At the DFT-LDA level, tetragonal Ba$_2$Pb$_2$SbSe$_2$Br in No. 139 (remark: doubtful: it includes the strain energy of another functional's geometry) shows an E$_{mix}$ (ref. Ba$_4$SbSe$_2$Br and Pb$_4$SbSe$_2$Br, both I4/mmm) of 26.91 meV per atom.
At the PET-OMAD-S (machine-learned potential) level, orthorhombic BaPb$_3$SbSe$_2$Br in No. 71 (remark: doubtful: the cell and its end members may not have kept one structure) shows an E$_{mix}$ (ref. Ba$_4$SbSe$_2$Br and Pb$_4$SbSe$_2$Br, both I4/mmm) of 9.725 meV per atom.